Compound	Case	Theory	Remark	Shortest interfacial C-W bond, adsorbate C to substrate W [Å]
adsorbed Mo(CO)₆ on bare W(110)	associative (non-dissociative) adsorption at 0.88 nm⁻²	vdW-DF2	at best metastable, as a reacted form is lower in r2SCAN+rVV10	2.18